formula; space group; method; result
trigonal Al4N5H3; P3; r²SCAN; formation energy -1.2 eV per atom
hexagonal WAlC2; P63/mmc; r²SCAN; magnetic moment per atom 0.0 μ_B/atom